| crystal | space group | case | method | remark | result |
|---|---|---|---|---|---|
| rhombohedral perovskite LaNiO3 | - | neutral O vacancy, oxygen chemical potential at its upper limit | r2SCAN+U | - | formation energy of the unrelaxed defect 2.87 eV; total magnetic moment change ΔM 2 Bohr magnetons |
| B6O13Zn4 | I-43m, no. 217 | neutral Zn vacancy, zinc chemical potential at its upper limit | r2SCAN meta-GGA | - | formation energy of the unrelaxed defect 7.24 eV; total magnetic moment change ΔM 2 Bohr magnetons |
| MgB7 | Imma | neutral B vacancy, site 8h at 0 0.08 0.18, B-rich | r2SCAN meta-GGA | - | formation energy of the unrelaxed defect 4.40 eV; total magnetic moment change ΔM 1 Bohr magnetons |
| B2BaSe6Si | P1, no. 1 | neutral B vacancy, lattice site 1a (0.61 0.47 0.2), μ_B at the B-rich limit | r2SCAN meta-GGA | - | formation energy of the unrelaxed defect 2.87 eV; total magnetic moment change ΔM 1 Bohr magnetons |
| Ba4La2O12RuSb | C2/m, no. 12 | neutral La vacancy, lanthanum chemical potential at its upper limit | r2SCAN meta-GGA | - | formation energy of the unrelaxed defect 13.33 eV |
| Heusler AlCu2Ti | - | neutral Al vacancy, aluminum chemical potential at its upper limit | r2SCAN meta-GGA | ends as Cu on Al's site beside a vacancy of Cu | formation energy of the unrelaxed defect 3.08 eV; total magnetic moment change ΔM 0.0 Bohr magnetons |
| GaO3Si | P-31m, no. 162 | neutral Ga vacancy, gallium chemical potential at its upper limit | r2SCAN meta-GGA | - | formation energy of the unrelaxed defect 7.96 eV |
| Al11Cr4 | P-1, no. 2 | neutral Cr vacancy, Wyckoff 2i, x = 0.28, y = 0.85, z = 0.6, chromium-rich growth | r2SCAN meta-GGA | - | formation energy of the unrelaxed defect 1.60 eV; total magnetic moment change ΔM 2.3 Bohr magnetons |
| CoNiSi4 | P4/mmm, no. 123 | neutral Ni vacancy, nickel chemical potential at its upper limit | r2SCAN meta-GGA | - | formation energy of the unrelaxed defect 2.94 eV; total magnetic moment change ΔM 0.0 Bohr magnetons |
| Ag2AlGaTe4 | I-4, no. 82 | neutral Te vacancy, tellurium chemical potential at its upper limit | r2SCAN+rVV10 | - | formation energy of the unrelaxed defect 3.76 eV; total magnetic moment change ΔM 0.0 Bohr magnetons |
| cubic perovskite BZO | - | neutral O vacancy, oxygen chemical potential at its upper limit | r2SCAN meta-GGA | - | formation energy of the unrelaxed defect 7.04 eV; total magnetic moment change ΔM 0.0 Bohr magnetons |
| BaPtSn2Zn | P4/nmm, no. 129 | neutral Sn vacancy, Sn-rich chemical potential, lattice site 2c, frac. coords. [0.25, 0.25, 0.86] | r2SCAN meta-GGA | ends as Zn on Sn's site beside a vacancy of Zn | formation energy of the unrelaxed defect 2.41 eV; total magnetic moment change ΔM 0.0 Bohr magnetons |
| chromium dioxide (CrO2) | Pnma, no. 62 | neutral O vacancy, O-rich chemical potential, lattice site 4c, frac. coords. [0.46, 0.25, 0.3] | r2SCAN+U | - | formation energy of the unrelaxed defect 2.92 eV; total magnetic moment change ΔM 2 Bohr magnetons |
| TbAgAs2 | Pnma | neutral As vacancy, site 4c at 0.0 0.25 0.71, As-rich | r2SCAN meta-GGA | - | formation energy of the unrelaxed defect 1.31 eV; net magnetic moment change without the 4f contribution 0.0 Bohr magnetons |
| rhombohedral lanthanum gallate | R-3c, no. 167 | neutral O vacancy, oxygen chemical potential at its upper limit | r2SCAN meta-GGA | - | formation energy of the unrelaxed defect 5.80 eV; total magnetic moment change ΔM 0.0 Bohr magnetons |
| BiO8V2Y | I-4m2, no. 119 | neutral Bi vacancy, bismuth chemical potential at its upper limit | r2SCAN meta-GGA | - | formation energy of the unrelaxed defect 10.01 eV; total magnetic moment change ΔM 1 Bohr magnetons |
| CsCu2Br3 | Cmcm | neutral Cs vacancy, Cs-rich | r2SCAN+rVV10 | - | formation energy of the unrelaxed defect 3.89 eV |
| LaO12Y7 | I212121, no. 24 | neutral Y vacancy, lattice site 4a (0.78 0 0.25), μ_Y at the Y-rich limit | r2SCAN meta-GGA | - | formation energy of the unrelaxed defect 15.62 eV; total magnetic moment change ΔM 1 Bohr magnetons |
| V3S | I-42m | neutral S vacancy, S-rich | r2SCAN meta-GGA | - | formation energy of the unrelaxed defect 4.64 eV; total magnetic moment change ΔM 0.0 Bohr magnetons |
| chalcopyrite zinc tin nitride | - | neutral N vacancy, nitrogen chemical potential at its upper limit | r2SCAN meta-GGA | - | formation energy of the unrelaxed defect 1.06 eV |
| Au2GeS3 | Cmc21, no. 36 | neutral S vacancy, 8b lattice site, (x, y, z) = (0.16, 0.22, 0.26), S-rich chemical potential limit | r2SCAN+rVV10 | - | formation energy of the unrelaxed defect 3.25 eV; total magnetic moment change ΔM 0.0 Bohr magnetons |
| monoclinic Y4Al2O9 | - | neutral Al vacancy, lattice site 4e, (x, y, z) = (0.46, 0.17, 0.12), at the Al-rich chemical potential | r2SCAN meta-GGA | - | formation energy of the unrelaxed defect 13.17 eV; total magnetic moment change ΔM 1 Bohr magnetons |
| Al2CuF2O7Si2 | Pnma, no. 62 | neutral F vacancy, fluorine chemical potential at its upper limit | r2SCAN meta-GGA | - | formation energy of the unrelaxed defect 6.41 eV |
| GeP4SiZn2 | I-4, no. 82 | neutral P vacancy, phosphorus chemical potential at its upper limit | r2SCAN meta-GGA | - | formation energy of the unrelaxed defect 3.33 eV; total magnetic moment change ΔM 1 Bohr magnetons |